Calculated properties

[PBEsol+DMFT at 600 K, paramagnetic] BaMoO3 in P63/mmc, no. 194: mass enhancement by DMFT = 2.20, electronic heat capacity coefficient γ by DMFT, per formula unit = 18.8 mJ/(mol K²), largest instantaneous local moment along one axis by DMFT = 1.86 μB, paramagnet's largest lasting local moment along one axis by DMFT = 0.97 μB, paramagnet's gap by DMFT = 0.0 eV
[r2SCAN] CuSc3O5 in P21/m, no. 11: volume = 12.2 Å³/atom